At the HSE06 level, orthorhombic ZrSnO4 in Cmmm shows a theoretical minimum direct band gap of 3.89 eV and a bandgap calculated with spin–orbit coupling (SOC) of 3.90 eV. According to Boltzmann equation in r²SCAN, rhombohedral Ca2Pt3O8 in R-3m (temperature: 300) has an isotropic average of the lattice thermal conductivity tensor at room temperature (Boltzmann transport, r2SCAN meta-GGA) of 26.97 W/(m K), a worst-direction phonon thermal conductivity k_ph at room temperature (Boltzmann transport, r2SCAN) of 16.05 W/(m K), a ratio of largest to smallest principal lattice thermal conductivity at room temperature from the phonon Boltzmann equation at the r²SCAN level of 2.02, a mean relative phonon linewidth at room temperature (BTE, r2SCAN) of 0.65 % and a coherence fraction κ_C/(κ_P + κ_C) at room temperature from r2SCAN BTE calculations of 0.82 %.